HSE06 gives tetragonal RbKH$_{2}$I$_{4}$ (I422, no. 97) (under uniaxial strain of +3% in the [100] direction) a computed min. direct gap of 4.647 eV, a strain energy E$_{s}$ of 1.270 meV/atom and a uniaxial stress (tension positive) of 0.310 GPa. HSEsol gives C$_{7}$H$_{8}$As$_{2}$O$_{2}$ (Cc) a computed min. direct gap of 1.493 eV. HSE06@PBE predicts that Ge$_{3}$Si$_{5}$Sn$_{2}$ (Cm) has a computed min. direct gap of 0.882 eV. PBE0 predicts that In$_2$GaAlP$_4$ (R3m, No. 160) has a computed min. direct gap of 2.383 eV.